1. KAlAs2O7 (space group P-1): r2SCAN meta-GGA stiffness matrix element C24 19.3 GPa, stiffness matrix element C25 -3.5 GPa, stiffness matrix element C26 -20.9 GPa, stiffness matrix element C34 14.6 GPa, stiffness matrix element C35 -15.4 GPa, stiffness matrix element C36 -11.1 GPa
2. MnYC₂ (space group Amm2, No. 38): r2SCAN meta-GGA stiffness matrix element C44 122 GPa, stiffness matrix element C55 83.0 GPa, stiffness matrix element C66 87.7 GPa
3. ZnSrB₂O₅ (space group C2, No. 5): r2SCAN meta-GGA stiffness matrix element C46 6.5 GPa
4. CaPb (space group P4/mmm): r2SCAN meta-GGA stiffness matrix element C11 73.5 GPa, stiffness matrix element C12 17.9 GPa, stiffness matrix element C13 20.9 GPa, stiffness matrix element C33 87.8 GPa, stiffness matrix element C44 19.2 GPa, stiffness matrix element C66 17.4 GPa